Computed values

Au3RhIr2Fe6 (C2/m) by vdW-DF-cx (remark: doubtful: it includes the strain energy of another functional's geometry) -> Fe2RhAu–Fe2IrAu mixing energy (P4/mmm endmembers as reference) 1.529 meV atom⁻¹